Simulation summary

compound & symmetry & system & measured & method & result \\
\hline
1T-TiSSe & No. 156 & - & - & rev-vdW-DF2 & elastic constant C$_{13}$ 12.47 GPa; elastic constant C$_{33}$ 44.54 GPa; elastic constant C$_{44}$ 15.31 GPa; Hill-averaged Poisson ratio 0.214 \\
Al$_2$TeSe & No. 160 & - & - & PBE+D3(BJ) & elastic constant C$_{13}$ 10.84 GPa; elastic constant C$_{33}$ 33.54 GPa; elastic constant C$_{44}$ 9.15 GPa; Hill-averaged Poisson ratio 0.249 \\
YInN$_2$ & No. 129 & - & - & PBE & elastic constant C$_{13}$ 110.0 GPa; elastic constant C$_{33}$ 280.6 GPa; elastic constant C$_{44}$ 112.5 GPa; Hill-averaged Poisson ratio 0.237; polycrystalline longitudinal elastic wave velocity v$_l$ 6.433 km/s; transverse wave speed c$_T$ in a polycrystalline solid 3.777 km/s \\
InAl$_2$P$_2$As & No. 156 & - & - & LAK & elastic constant C$_{13}$ 37.24 GPa; elastic constant C$_{33}$ 161.3 GPa; elastic constant C$_{44}$ 40.84 GPa; Hill-averaged Poisson ratio 0.250; Vickers hardness H$_V$ from an empirical formula 6.891 GPa; polycrystalline longitudinal elastic wave velocity v$_l$ 6.176 km/s \\
Cd$_3$Zn$_3$SSe$_5$ & No. 156 & - & - & PBE & elastic constant C$_{13}$ 32.82 GPa; elastic constant C$_{33}$ 96.66 GPa; elastic constant C$_{44}$ 16.24 GPa; Hill-averaged Poisson ratio 0.331; polycrystalline longitudinal elastic wave velocity v$_l$ 3.864 km/s; transverse wave speed c$_T$ in a polycrystalline solid 1.944 km/s \\
Mg3P2 & P-3m1 & - & - & PBE & elastic constant C$_{13}$ 30.70 GPa; elastic constant C$_{33}$ 99.30 GPa; elastic constant C$_{44}$ 31.44 GPa; Hill-averaged Poisson ratio 0.296; polycrystalline longitudinal elastic wave velocity v$_l$ 6.602 km/s; transverse wave speed c$_T$ in a polycrystalline solid 3.556 km/s \\
TiSnS$_4$ & No. 82 & - & - & LDA & elastic constant C$_{13}$ 21.27 GPa; elastic constant C$_{33}$ 46.44 GPa; elastic constant C$_{44}$ 16.88 GPa \\
GePbCSn & No. 160 & - & - & LDA & elastic constant C$_{13}$ 35.82 GPa; elastic constant C$_{33}$ 147.6 GPa; elastic constant C$_{44}$ 36.23 GPa; Hill-averaged Poisson ratio 0.274 \\
LiAgIn$_2$Se$_4$ & No. 82 & - & - & PBE+D3 & elastic constant C$_{13}$ 37.80 GPa; elastic constant C$_{33}$ 54.63 GPa; elastic constant C$_{44}$ 19.61 GPa \\
B4P2AsSb & R3m & - & - & PBE & elastic constant C$_{13}$ 38.25 GPa; elastic constant C$_{33}$ 334.1 GPa; elastic constant C$_{44}$ 109.4 GPa; Hill-averaged Poisson ratio 0.149; Vickers hardness H$_V$ from an empirical formula 18.31 GPa; polycrystalline longitudinal elastic wave velocity v$_l$ 8.079 km/s \\
HfWN$_2$ & No. 187 & - & - & PBE & elastic constant C$_{13}$ 173.0 GPa; elastic constant C$_{33}$ 433.8 GPa; elastic constant C$_{44}$ 138.2 GPa; Hill-averaged Poisson ratio 0.272; polycrystalline longitudinal elastic wave velocity v$_l$ 5.780 km/s; transverse wave speed c$_T$ in a polycrystalline solid 3.234 km/s \\
CaMg$_2$As$_2$ & No. 164 & - & - & r2SCAN & elastic constant C$_{13}$ 25.70 GPa; elastic constant C$_{33}$ 95.86 GPa; elastic constant C$_{44}$ 43.44 GPa; Hill-averaged Poisson ratio 0.202; polycrystalline longitudinal elastic wave velocity v$_l$ 5.677 km/s; transverse wave speed c$_T$ in a polycrystalline solid 3.469 km/s \\
Ti2Si3C5 & R3m & - & - & PBEsol & elastic constant C$_{13}$ 104.8 GPa; elastic constant C$_{33}$ 377.5 GPa; elastic constant C$_{44}$ 34.71 GPa; Hill-averaged Poisson ratio 0.326; polycrystalline longitudinal elastic wave velocity v$_l$ 9.219 km/s; transverse wave speed c$_T$ in a polycrystalline solid 4.681 km/s \\
WGe & No. 187 & - & - & PBEsol & elastic constant C$_{13}$ 205.3 GPa; elastic constant C$_{33}$ 367.2 GPa; elastic constant C$_{44}$ 203.0 GPa; Hill-averaged Poisson ratio 0.285; polycrystalline longitudinal elastic wave velocity v$_l$ 5.137 km/s; transverse wave speed c$_T$ in a polycrystalline solid 2.819 km/s \\
Pd2BiAs & P-6m2 & - & - & PBE & elastic constant C$_{13}$ 94.71 GPa; elastic constant C$_{33}$ 113.2 GPa; elastic constant C$_{44}$ 23.52 GPa; Hill-averaged Poisson ratio 0.436; polycrystalline longitudinal elastic wave velocity v$_l$ 3.460 km/s; transverse wave speed c$_T$ in a polycrystalline solid 1.164 km/s \\
HgZnS$_2$ & No. 186 & - & - & LDA & elastic constant C$_{13}$ 52.29 GPa; elastic constant C$_{33}$ 127.3 GPa; elastic constant C$_{44}$ 18.33 GPa; Hill-averaged Poisson ratio 0.361; polycrystalline longitudinal elastic wave velocity v$_l$ 3.979 km/s; transverse wave speed c$_T$ in a polycrystalline solid 1.855 km/s \\
B$_2$NP & No. 115 & - & - & PBE+D3(BJ) & elastic constant C$_{13}$ 108.5 GPa; elastic constant C$_{33}$ 507.9 GPa; elastic constant C$_{44}$ 254.0 GPa; Hill-averaged Poisson ratio 0.131; Vickers hardness H$_V$ from an empirical formula 33.38 GPa; polycrystalline longitudinal elastic wave velocity v$_l$ 12.73 km/s \\
GaBN2 & P-4m2 & - & - & PBEsol & elastic constant C$_{13}$ 176.2 GPa; elastic constant C$_{33}$ 503.0 GPa; elastic constant C$_{44}$ 214.7 GPa; Hill-averaged Poisson ratio 0.223; Vickers hardness H$_V$ from an empirical formula 27.09 GPa; polycrystalline longitudinal elastic wave velocity v$_l$ 9.666 km/s \\
wurtzite cadmium selenide & No. 186 & - & C13 = 39.3 GPa (hexagonal, single crystal, constant electric field), C33 = 83.6 GPa (hexagonal, single crystal, constant electric field), C44 = 13.17 GPa (hexagonal), Poisson's ratio = 0.37, longitudinal speed of sound = 3.86 km/s (single crystal, 300 K, piezoelectrically active mode), transverse speed of sound = 1.54 km/s (300 K) & PBEsol & elastic constant C$_{13}$ 38.03 GPa; elastic constant C$_{33}$ 82.38 GPa; elastic constant C$_{44}$ 12.69 GPa; Hill-averaged Poisson ratio 0.370; polycrystalline longitudinal elastic wave velocity v$_l$ 3.576 km/s; transverse wave speed c$_T$ in a polycrystalline solid 1.623 km/s \\
NaPF$_4$ & No. 166 & - & - & LDA & elastic constant C$_{13}$ 55.41 GPa; elastic constant C$_{33}$ 96.08 GPa; elastic constant C$_{44}$ 36.96 GPa; Hill-averaged Poisson ratio 0.412; polycrystalline longitudinal elastic wave velocity v$_l$ 5.517 km/s; transverse wave speed c$_T$ in a polycrystalline solid 2.138 km/s \\
Ga5In3N8 & P3m1 & - & - & PBE & elastic constant C$_{13}$ 80.93 GPa; elastic constant C$_{33}$ 304.5 GPa; elastic constant C$_{44}$ 63.62 GPa; Hill-averaged Poisson ratio 0.279; Vickers hardness H$_V$ from an empirical formula 11.47 GPa; polycrystalline longitudinal elastic wave velocity v$_l$ 6.287 km/s \\
GaB$_2$N$_2$P & No. 156 & - & - & PBEsol & elastic constant C$_{13}$ 83.56 GPa; elastic constant C$_{33}$ 530.2 GPa; elastic constant C$_{44}$ 130.9 GPa; Hill-averaged Poisson ratio 0.253; Vickers hardness H$_V$ from an empirical formula 18.69 GPa; polycrystalline longitudinal elastic wave velocity v$_l$ 9.327 km/s \\
Ga$_5$P$_2$As$_2$Sb & No. 119 & - & - & LDA & elastic constant C$_{13}$ 53.83 GPa; elastic constant C$_{33}$ 117.7 GPa; elastic constant C$_{44}$ 56.10 GPa; Hill-averaged Poisson ratio 0.249; Vickers hardness H$_V$ from an empirical formula 6.857 GPa; polycrystalline longitudinal elastic wave velocity v$_l$ 5.150 km/s \\
MoSeTe & No. 187 & - & - & r2SCAN+D3(BJ) & elastic constant C$_{13}$ 11.69 GPa; elastic constant C$_{33}$ 50.40 GPa; elastic constant C$_{44}$ 18.03 GPa \\
Pb$_3$ZrTi$_2$O$_9$ & No. 99 & - & - & PBE & elastic constant C$_{13}$ 51.28 GPa; elastic constant C$_{33}$ 37.62 GPa; elastic constant C$_{44}$ 27.22 GPa \\
K$_5$Cl$_4$I & No. 166 & - & - & vdW-DF-cx & elastic constant C$_{13}$ 12.75 GPa; elastic constant C$_{33}$ 22.50 GPa; elastic constant C$_{44}$ 14.35 GPa; Hill-averaged Poisson ratio 0.266; polycrystalline longitudinal elastic wave velocity v$_l$ 3.512 km/s; transverse wave speed c$_T$ in a polycrystalline solid 1.982 km/s \\
Al2PAs & R3m & - & - & PBEsol & elastic constant C$_{13}$ 42.20 GPa; elastic constant C$_{33}$ 153.3 GPa; elastic constant C$_{44}$ 37.35 GPa; Hill-averaged Poisson ratio 0.272; Vickers hardness H$_V$ from an empirical formula 6.417 GPa; polycrystalline longitudinal elastic wave velocity v$_l$ 6.652 km/s \\
LiAsO2 & R-3m & - & - & PBE & elastic constant C$_{13}$ 43.37 GPa; elastic constant C$_{33}$ 150.1 GPa; elastic constant C$_{44}$ 31.93 GPa \\
NiZnSn$_2$ & No. 164 & - & - & PBE & elastic constant C$_{13}$ 43.15 GPa; elastic constant C$_{33}$ 133.2 GPa; elastic constant C$_{44}$ 38.16 GPa; Hill-averaged Poisson ratio 0.300; polycrystalline longitudinal elastic wave velocity v$_l$ 3.927 km/s; transverse wave speed c$_T$ in a polycrystalline solid 2.099 km/s \\
alpha-Ti & P63/mmc & - & C13 = 69 GPa (α, hexagonal close-packed, single crystal, 298 K, adiabatic), C33 = 180 GPa (hexagonal, single crystal), C44 = 46.5 GPa (single crystal), Poisson's ratio = 0.33 (α (hcp), 293 K), longitudinal speed of sound = 6.067 km/s (hcp, polycrystal, textured rolled and annealed plate), transverse speed of sound = 3.12 km/s (commercially pure) & PBE & elastic constant C$_{13}$ 75.23 GPa; elastic constant C$_{33}$ 189.5 GPa; elastic constant C$_{44}$ 43.47 GPa; Hill-averaged Poisson ratio 0.320; polycrystalline longitudinal elastic wave velocity v$_l$ 6.129 km/s; transverse wave speed c$_T$ in a polycrystalline solid 3.154 km/s \\
HfTiN2 & P4/mmm & on the lattice of HfZrN2 & - & r2SCAN & elastic constant C$_{13}$ 85.31 GPa; elastic constant C$_{33}$ 366.6 GPa; elastic constant C$_{44}$ 134.1 GPa; Hill-averaged Poisson ratio 0.199; polycrystalline longitudinal elastic wave velocity v$_l$ 6.383 km/s; transverse wave speed c$_T$ in a polycrystalline solid 3.914 km/s \\
AuIn$_2$ & No. 164 & - & - & PBE & elastic constant C$_{13}$ 47.05 GPa; elastic constant C$_{33}$ 92.58 GPa; elastic constant C$_{44}$ 18.71 GPa; Hill-averaged Poisson ratio 0.376; polycrystalline longitudinal elastic wave velocity v$_l$ 2.533 km/s; transverse wave speed c$_T$ in a polycrystalline solid 1.131 km/s \\